Calculated properties

When the reaction CuO(iPr-amd)* → Cu(iPr-amd)* + O* on Cu(111) (iPr-amd: N,N'-diisopropylacetamidinate) is calculated with harmonic transition-state theory on r2SCAN+rVV10//rev-vdW-DF2 (remark: the same calculation in rev-vdW-DF2 missed its lab check on barriers; the saddle has no imaginary mode on a rigid slab), the log10 of the forward rate constant in s⁻¹ (200 °C) is 4.4, the log10 of the forward rate constant in s⁻¹ (300 °C) is 5.8, the log10 of the forward rate constant in s⁻¹ (400 °C) is 6.9 and the log10 of the backward rate constant in s⁻¹ (300 °C, per site at unit coverages) is 10.3.
When Me-amd* + HCOOH* → HMe-amd* + HCOO* on the Ru(101̄1) surface (HMe-amd: N,N'-dimethylacetamidine, Me-amd: N,N'-dimethylacetamidinate) is calculated with harmonic transition-state theory on rev-vdW-DF2 (remark: this method missed its lab check on barriers), the log10 of the forward rate constant in s⁻¹ (200 °C, per site at unit coverages) is 7.4, the log10 of the forward rate constant in s⁻¹ (300 °C, per site at unit coverages) is 8.4, the log10 of the forward rate constant in s⁻¹ (400 °C, per site at unit coverages) is 9.0 and the log10 of the backward rate constant in s⁻¹ (300 °C, per site at unit coverages) is 3.4.